{"compound": "low-density amorphous InGaZnO4 (5.53 g/cm³)", "system": "O atom (bonded to 1 Ga and 2 Zn; 3.73 Å from the defect) at an O vacancy (charge +2; the missing O was bonded to 2 In and 1 Zn; nearest metals In at 2.2 Å, In at 2.4 Å, Zn at 2.6 Å, Zn at 3.7 Å and Zn at 3.7 Å)", "method": "HSE06 on r²SCAN geometries", "remark": "such values missed their lab check; a learned potential made the glass", "¹⁷O quadrupolar coupling constant C_Q [MHz]": 5.40}